1. interface of InAs with CdSe, strained to InAs (110): HSE06 + spin-orbit coupling (remark: this method failed a lab check: barrier for electrons) CBM of CdSe relative to InAs 0.282 eV
2. interface of In₀.₁₂₅Al₀.₁₈₇₅Ga₀.₆₈₇₅As with Ge, strained to Ge (110): HSE06 + spin-orbit coupling (remark: this method failed a lab check: barrier for electrons) CBM of Ge relative to In₀.₁₂₅Al₀.₁₈₇₅Ga₀.₆₈₇₅As -0.0696 eV
3. β-Al0.25In0.25Ga1.5O3/β-Al0.25In0.5Ga1.25O3 on β-Al0.25In0.5Ga1.25O3(010): a dielectric-dependent hybrid + spin-orbit coupling CBM of β-Al₀.₂₅In₀.₅Ga₁.₂₅O₃ relative to β-Al₀.₂₅In₀.₂₅Ga₁.₅O₃ -0.186 eV, computed energy gap of β-Al₀.₂₅In₀.₂₅Ga₁.₅O₃ 4.81 eV, computed energy gap of β-Al₀.₂₅In₀.₅Ga₁.₂₅O₃ 4.54 eV
4. Si0.09375Ge0.90625/Hg0.375Zn0.625S on Ge(110): HSE06 + spin-orbit coupling (remark: this method failed a lab check: barrier for electrons) CBM of Hg₀.₃₇₅Zn₀.₆₂₅S relative to Si₀.₀₉₃₇₅Ge₀.₉₀₆₂₅ -0.462 eV
5. AlAs0.375P0.375Sb0.25/AlAs0.625P0.375 on GaAs(001): HSE06 + spin-orbit coupling CBM of AlAs₀.₆₂₅P₀.₃₇₅ relative to AlAs₀.₃₇₅P₀.₃₇₅Sb₀.₂₅ -0.0521 eV, VBM of AlAs₀.₃₇₅P₀.₃₇₅Sb₀.₂₅ relative to AlAs₀.₆₂₅P₀.₃₇₅ 0.506 eV, computed energy gap of AlAs₀.₃₇₅P₀.₃₇₅Sb₀.₂₅ 1.48 eV, computed energy gap of AlAs₀.₆₂₅P₀.₃₇₅ 1.93 eV
6. interface of Ge with Ge₀.₃₁₂₅Si₀.₆₈₇₅, strained to Si (001): HSE06 + spin-orbit coupling CBM of Ge0.3125Si0.6875 relative to Ge -0.291 eV, VBM of Ge relative to Ge0.3125Si0.6875 0.731 eV, computed energy gap of Ge 0.455 eV, computed energy gap of Ge0.3125Si0.6875 0.896 eV
7. interface of Ga₀.₈₁₂₅Al₀.₁₈₇₅N with GaN, strained to Al₀.₈₁₂₅Ga₀.₁₈₇₅N (0001): HSE06 + spin-orbit coupling CBM of GaN relative to Ga0.8125Al0.1875N -0.219 eV, computed energy gap of Ga0.8125Al0.1875N 3.68 eV, computed energy gap of GaN 3.31 eV
8. interface of NaNbO₃ with CaZrO₃, strained to GdScO₃ (001): a dielectric-dependent hybrid + spin-orbit coupling (remark: this method failed a lab check: barrier for electrons) CBM of CaZrO₃ relative to NaNbO₃ 2.44 eV
9. interface of Ga₀.₉₃₇₅In₀.₀₆₂₅Sb with Ga₀.₇₅In₀.₂₅Sb, strained to GaSb (001): HSE06 + spin-orbit coupling CBM of Ga0.75In0.25Sb relative to Ga0.9375In0.0625Sb -0.0422 eV, VBM of Ga0.9375In0.0625Sb relative to Ga0.75In0.25Sb -0.0575 eV, computed energy gap of Ga0.9375In0.0625Sb 0.499 eV, computed energy gap of Ga0.75In0.25Sb 0.400 eV
10. interface of ZnSe with ZnTe₀.₃₁₂₅S₀.₆₈₇₅, strained to Zn₀.₂₅Mg₀.₇₅S (001): HSE06 + spin-orbit coupling CBM of ZnTe0.3125S0.6875 relative to ZnSe 0.0691 eV, VBM of ZnSe relative to ZnTe0.3125S0.6875 -0.351 eV, computed energy gap of ZnSe 2.33 eV, computed energy gap of ZnTe0.3125S0.6875 2.05 eV
11. interface of GaP₀.₇₅As₀.₂₅ with In₀.₀₆₂₅Al₀.₉₃₇₅As₀.₃₁₂₅P₀.₆₈₇₅, strained to In₀.₁₈₇₅Ga₀.₈₁₂₅P (001): HSE06 + spin-orbit coupling CBM of In0.0625Al0.9375As0.3125P0.6875 relative to GaP0.75As0.25 -0.464 eV, VBM of GaP0.75As0.25 relative to In0.0625Al0.9375As0.3125P0.6875 0.488 eV, computed energy gap of GaP0.75As0.25 2.02 eV, computed energy gap of In₀.₀₆₂₅Al₀.₉₃₇₅As₀.₃₁₂₅P₀.₆₈₇₅ 2.05 eV
12. Ba0.5Pb0.5HfO3/BaZrO3 on BaZrO3(001): a dielectric-dependent hybrid + spin-orbit coupling (remark: this method failed a lab check: barrier for electrons) CBM of BaZrO₃ relative to Ba₀.₅Pb₀.₅HfO₃ 0.246 eV
13. interface of Al₀.₅₆₂₅In₀.₄₃₇₅As with InP, strained to InP (110): HSE06 + spin-orbit coupling CBM of InP relative to Al0.5625In0.4375As -0.287 eV, VBM of Al0.5625In0.4375As relative to InP 0.174 eV, computed energy gap of Al0.5625In0.4375As 1.50 eV, computed energy gap of InP 1.38 eV
14. interface of CdSe with MgTe, strained to MgS₀.₂₅Te₀.₇₅ (001): HSE06 + spin-orbit coupling CBM of MgTe relative to CdSe 1.83 eV, VBM of CdSe relative to MgTe -0.0966 eV, computed energy gap of CdSe 1.29 eV, computed energy gap of MgTe 3.02 eV
15. In0.125Al0.875N/In0.1875Al0.0625Ga0.75N on Al0.0625Ga0.9375N(0001): HSE06 + spin-orbit coupling CBM of In₀.₁₈₇₅Al₀.₀₆₂₅Ga₀.₇₅N relative to In₀.₁₂₅Al₀.₈₇₅N -1.07 eV, computed energy gap of In₀.₁₂₅Al₀.₈₇₅N 4.35 eV, computed energy gap of In₀.₁₈₇₅Al₀.₀₆₂₅Ga₀.₇₅N 2.65 eV
16. interface of GaSb₀.₆₂₅P₀.₃₇₅ with InP, strained to InP (001): HSE06 + spin-orbit coupling CBM of InP relative to GaSb0.625P0.375 -0.406 eV, VBM of GaSb0.625P0.375 relative to InP 0.811 eV, computed energy gap of GaSb0.625P0.375 0.979 eV, computed energy gap of InP 1.38 eV
17. interface of Sn0.03125Ge0.96875 with Ge0.25Si0.75, strained to Ge0.25Si0.75 (001): HSE06 + spin-orbit coupling CBM of Ge0.25Si0.75 relative to Sn0.03125Ge0.96875 -0.327 eV, VBM of Sn0.03125Ge0.96875 relative to Ge0.25Si0.75 0.854 eV, computed energy gap of Sn0.03125Ge0.96875 0.493 eV, computed energy gap of Ge0.25Si0.75 1.02 eV
18. interface of Ga₀.₄₃₇₅In₀.₅₆₂₅As with In₀.₂₅Al₀.₂₅Ga₀.₅As₀.₈₇₅P₀.₁₂₅, strained to In₀.₆₂₅Al₀.₃₇₅As (001): HSE06 + spin-orbit coupling CBM of In0.25Al0.25Ga0.5As0.875P0.125 relative to Ga0.4375In0.5625As 0.433 eV, VBM of Ga0.4375In0.5625As relative to In0.25Al0.25Ga0.5As0.875P0.125 0.0522 eV, computed energy gap of Ga0.4375In0.5625As 0.540 eV, computed energy gap of In₀.₂₅Al₀.₂₅Ga₀.₅As₀.₈₇₅P₀.₁₂₅ 1.03 eV
19. In0.4375Al0.5625As0.375Sb0.625/In0.0625Al0.9375As0.3125Sb0.6875 on InAs0.6875Sb0.3125(001): HSE06 + spin-orbit coupling CBM of In₀.₀₆₂₅Al₀.₉₃₇₅As₀.₃₁₂₅Sb₀.₆₈₇₅ relative to In₀.₄₃₇₅Al₀.₅₆₂₅As₀.₃₇₅Sb₀.₆₂₅ 0.193 eV, VBM of In₀.₄₃₇₅Al₀.₅₆₂₅As₀.₃₇₅Sb₀.₆₂₅ relative to In₀.₀₆₂₅Al₀.₉₃₇₅As₀.₃₁₂₅Sb₀.₆₈₇₅ 0.0422 eV, computed energy gap of In₀.₄₃₇₅Al₀.₅₆₂₅As₀.₃₇₅Sb₀.₆₂₅ 0.953 eV, computed energy gap of In₀.₀₆₂₅Al₀.₉₃₇₅As₀.₃₁₂₅Sb₀.₆₈₇₅ 1.19 eV
20. interface of InAs with AlSb₀.₇₅As₀.₂₅, strained to GaSb (110): HSE06 + spin-orbit coupling CBM of AlSb0.75As0.25 relative to InAs 1.32 eV, VBM of InAs relative to AlSb0.75As0.25 -0.116 eV, computed energy gap of InAs 0.253 eV, computed energy gap of AlSb0.75As0.25 1.46 eV
21. In0.75Al0.1875Ga0.0625As0.75Sb0.25/In0.5Ga0.5Sb on GaSb(001): HSE06 + spin-orbit coupling CBM of In₀.₅Ga₀.₅Sb relative to In₀.₇₅Al₀.₁₈₇₅Ga₀.₀₆₂₅As₀.₇₅Sb₀.₂₅ 0.512 eV, VBM of In₀.₇₅Al₀.₁₈₇₅Ga₀.₀₆₂₅As₀.₇₅Sb₀.₂₅ relative to In₀.₅Ga₀.₅Sb -0.615 eV, computed energy gap of In₀.₇₅Al₀.₁₈₇₅Ga₀.₀₆₂₅As₀.₇₅Sb₀.₂₅ 0.431 eV, computed energy gap of In₀.₅Ga₀.₅Sb 0.328 eV
22. β-AlGaO3/β-Al0.25Ga1.75O3 on β-AlGaO3(010): a dielectric-dependent hybrid + spin-orbit coupling CBM of β-Al₀.₂₅Ga₁.₇₅O₃ relative to β-AlGaO₃ -0.890 eV, computed energy gap of β-AlGaO₃ 6.41 eV, computed energy gap of β-Al₀.₂₅Ga₁.₇₅O₃ 5.47 eV
23. K0.5Ag0.5NbO3/BiScO3 on AgNbO3(001): a dielectric-dependent hybrid + spin-orbit coupling (remark: this method failed a lab check: barrier for electrons) CBM of BiScO₃ relative to K₀.₅Ag₀.₅NbO₃ 1.57 eV
24. interface of Ge with Si₀.₃₄₃₇₅Ge₀.₅₃₁₂₅Sn₀.₁₂₅, strained to Si₀.₁₈₇₅Ge₀.₈₁₂₅ (001): HSE06 + spin-orbit coupling CBM of Si₀.₃₄₃₇₅Ge₀.₅₃₁₂₅Sn₀.₁₂₅ relative to Ge -0.0787 eV, VBM of Ge relative to Si₀.₃₄₃₇₅Ge₀.₅₃₁₂₅Sn₀.₁₂₅ 0.0994 eV, computed energy gap of Ge 0.710 eV, computed energy gap of Si₀.₃₄₃₇₅Ge₀.₅₃₁₂₅Sn₀.₁₂₅ 0.730 eV